Simulation summary

r2SCAN-D4//ωB97X-D3(BJ) run on the gas-phase dissociative ionization e⁻ + SiMe3(OMe) → SiMe3⁺ + OCH3 + 2 e⁻ (remark: not checked against measurements) finished: thermodynamic threshold energy at 0 K = 10.99 eV